Simulation summary

ZrN (space group Fm-3m), in tension along [111], other stresses relaxed by DFT-r2SCAN -> volume change (at 15% tensile strain) 7.8 %, volume change (at 17.5% tensile strain) 9.5 %